Calculations on dilute-limit Mn incorporation in Ni3B2 (P4/mbm) with DFT-r2SCAN yield a ΔH_sol(Mn on Ni site) of -0.74 eV, a heat of solution of manganese on the nickel sublattice at the solubility limit of -0.06 eV and a change in supercell volume on replacing one nickel atom with manganese of 1.7 Å3.